Computed values

Formula & Symmetry & Case & Method & Result \\
\hline
CeB$_{3}$C$_{3}$ & R3m, no. 160 & (0001)-plane biaxial strain: -3% & CHGNet 0.3.0 (machine-learned potential) & E$_{strained}$ − E$_{unstrained}$ 4.697 meV atom⁻¹; half-trace of the in-plane stress tensor (compression negative) -2.465 GPa \\
Nb & Im-3m & -1% biaxial strain in the (001) plane & GFN1-xTB (tight binding) & E$_{strained}$ − E$_{unstrained}$ 1.145 meV atom⁻¹; half-trace of the in-plane stress tensor (compression negative) -1.284 GPa \\
zirconium tantalum silicide ZrTa$_{3}$Si$_{2}$ & Pmc2$_{1}$, no. 26 & (001)-plane biaxial strain: +3% & PET-MAD-S 1.6 (machine-learned potential) & E$_{strained}$ − E$_{unstrained}$ 26.76 meV atom⁻¹; half-trace of the in-plane stress tensor (compression negative) 8.151 GPa \\
trigonal Ti2MoCN2 & P-3m1, No. 164 & under uniaxial strain of +1.6% in the [1-100] direction & MACE-MPA-0 (machine-learned potential) & E$_{strained}$ − E$_{unstrained}$ 0.609 meV atom⁻¹; longitudinal stress in uniaxial tension (+) or compression (−) 2.952 GPa \\
cubic perovskite cesium cadmium fluoride & Pm-3m, cubic & under uniaxial strain of +3.6% in the [001] direction & PBE & E$_{strained}$ − E$_{unstrained}$ 4.784 meV atom⁻¹; longitudinal stress in uniaxial tension (+) or compression (−) 2.115 GPa \\
rubidium calcium hafnium selenide Rb$_{2}$CaHfSe$_{4}$ & C2/m, no. 12 & +3.6% strain along the [100] axis, no transverse cell relaxation & PBEsol & E$_{strained}$ − E$_{unstrained}$ 7.392 meV atom⁻¹; longitudinal stress in uniaxial tension (+) or compression (−) 2.314 GPa \\
In$_{5}$P$_{3}$As$_{2}$ & I$\bar{4}$m2, no. 119 & uniaxially strained by +1% along [100] & MACE-MPA-0 (machine-learned potential) & E$_{strained}$ − E$_{unstrained}$ 0.607 meV atom⁻¹; longitudinal stress in uniaxial tension (+) or compression (−) 0.699 GPa \\
molybdenum sulfide MoS$_{2}$ & - & freestanding sheet, +0.5% uniaxial strain along the shortest lattice vector & MACE-MPA-0 (machine-learned potential) & E$_{strained}$ − E$_{unstrained}$ 0.335 meV atom⁻¹; uniaxial membrane stress (negative in compression) 0.717 N/m \\
wurtzite CdO & P63mc & +1% biaxial strain in the (0001) plane & PBEsol & E$_{strained}$ − E$_{unstrained}$ 0.734 meV atom⁻¹; half-trace of the in-plane stress tensor (compression negative) 0.673 GPa \\
YSc7N8 & P2/m & -4.5% biaxial strain in the (001) plane, other dimensions held & PET-OMat-S (machine-learned potential) & E$_{strained}$ − E$_{unstrained}$ 79.27 meV atom⁻¹; half-trace of the in-plane stress tensor (compression negative) -25.94 GPa \\
HgZnSSe & R3m, no. 160 & under biaxial strain of +3% in the (0001) plane, other dimensions fixed & LDA & E$_{strained}$ − E$_{unstrained}$ 16.94 meV atom⁻¹; half-trace of the in-plane stress tensor (compression negative) 3.680 GPa \\
2H-SnS$_{2}$ & - & uniaxially strained by +2% along [1$\bar{1}$00] & PBE+D3(BJ) & E$_{strained}$ − E$_{unstrained}$ 3.037 meV atom⁻¹; longitudinal stress in uniaxial tension (+) or compression (−) 2.187 GPa \\
monoclinic ZrVMoSi6 & P2, No. 3 & under biaxial strain of +1.6% in the (001) plane & PET-MAD-S 1.6 (machine-learned potential) & E$_{strained}$ − E$_{unstrained}$ 8.267 meV atom⁻¹; half-trace of the in-plane stress tensor (compression negative) 5.774 GPa \\
TaW6 & Fmmm & +1% biaxial strain in the (010) plane & GFN1-xTB (tight binding) & E$_{strained}$ − E$_{unstrained}$ 6.238 meV atom⁻¹; half-trace of the in-plane stress tensor (compression negative) 5.551 GPa \\
zirconium iron boride Zr$_{2}$FeB$_{2}$ & P4/mbm, no. 127 & sheared by +2.4% between the [001] and [100] axes & MACE-MPA-0 (machine-learned potential) & E$_{strained}$ − E$_{unstrained}$ 2.546 meV atom⁻¹; stress in shear 2.704 GPa \\
rhombohedral aluminum indium gallium sulfide AlInGa2S6 & R3, rhombohedral & +1.8% [0001]/[1-100] shear strain & PBEsol & E$_{strained}$ − E$_{unstrained}$ 0.439 meV atom⁻¹; stress in shear 0.420 GPa \\
iron platinum germanide FePtGe$_{2}$ & P2$_{1}$, no. 4 & (001)-plane biaxial strain: +1.2% & PET-OMat-S (machine-learned potential) & E$_{strained}$ − E$_{unstrained}$ 1.051 meV atom⁻¹; half-trace of the in-plane stress tensor (compression negative) 0.875 GPa \\
GeSi$_{2}$O$_{6}$ & C2, no. 5 & (001)-plane biaxial strain: +1% & PBEsol & E$_{strained}$ − E$_{unstrained}$ 0.278 meV atom⁻¹; half-trace of the in-plane stress tensor (compression negative) 0.696 GPa \\
TiFeH2 & Cmmm & -2.4% biaxial strain in the (001) plane & CHGNet 0.3.0 (machine-learned potential) & E$_{strained}$ − E$_{unstrained}$ 6.177 meV atom⁻¹; half-trace of the in-plane stress tensor (compression negative) -5.160 GPa \\
GaAlAsSb & R3m, no. 160 & (0001)-plane biaxial strain: +2.4% & PBE+D4 & E$_{strained}$ − E$_{unstrained}$ 11.28 meV atom⁻¹; half-trace of the in-plane stress tensor (compression negative) 2.768 GPa \\
cubic Cu$_{3}$N & - & -3.6% strain along the [001] axis, no transverse cell relaxation & PBEsol & E$_{strained}$ − E$_{unstrained}$ 19.12 meV atom⁻¹; longitudinal stress in uniaxial tension (+) or compression (−) -12.15 GPa \\
Ru-Co-Cu compound Ru$_{3}$Co$_{6}$Cu$_{5}$ & P3m1, no. 156 & +1% strain along the [0001] axis, no transverse cell relaxation & PET-OMat-S (machine-learned potential) & E$_{strained}$ − E$_{unstrained}$ 1.108 meV atom⁻¹; longitudinal stress in uniaxial tension (+) or compression (−) 2.921 GPa \\
zinc-blende AlSb & - & (001)-plane biaxial strain: +1.5% & r2SCAN & E$_{strained}$ − E$_{unstrained}$ 3.490 meV atom⁻¹; half-trace of the in-plane stress tensor (compression negative) 1.268 GPa \\
Li3V3NbO8 & C2/m & -3% biaxial strain in the (001) plane & PET-OMat-S (machine-learned potential) & E$_{strained}$ − E$_{unstrained}$ 15.19 meV atom⁻¹; half-trace of the in-plane stress tensor (compression negative) -7.766 GPa \\